Calculated properties

Formula  System  Theory  Remark  Ni 2p3/2 core-level shift with respect to the substrate line [eV]
NiSi(010) (clean surface, Pnma indexing, b = shortest axis)  surface Ni atom (bonded to 5 Si, and to Cl of the adsorbate; 0.2 Å above the adsorbate-free surface's top heavy atom) beside reacted WCl5 (split into Cl4W (on Ni and Si) and Cl (on Si)), coverage 0.89 per nm²  RPBE ΔSCF on r2SCAN+rVV10 geometries  its lab check passed, but had no case like this; the thin slab distorts; the surface is metastable, as it has a lower form; other products may be lower  -1.14
clean Ni(111) surface  surface Ni atom (bonded to H and 9 Ni; level with the adsorbate-free surface's top heavy atom; one of 2 alike) beside the adsorbed product of the step N2H4 → NHNH2* + H* (N2H4 dissociates at a bond to H), coverage 1.20 per nm²  PBEsol ΔSCF on r2SCAN+rVV10 geometries  the product may have lower forms; about the mean of a spin-split line  -0.20